r²SCAN+rVV10//rev-vdW-DF2 predicts that Ru(CH2CHCHCH)* on O-precovered Ru(0001), 11.8 O nm⁻² (1.02 nm² of surface per periodic cell) (remark: the same calculation in rev-vdW-DF2 missed its lab check on clean surfaces; it binds differently on the clean surface) has a ΔE_ads relative to the clean surface (positive = weaker adsorption) of 1.53 eV. optB88-vdW//rev-vdW-DF2 gives NH2 adsorbed on Mo(110) precovered with 1.7 (Cp) per nm² (1.75 nm² cell) (remark: the same calculation in rev-vdW-DF2 missed its lab check on clean surfaces; the clean surface's cell may differ in width) a ΔE_ads relative to the clean surface (positive = weaker adsorption) of 0.09 eV.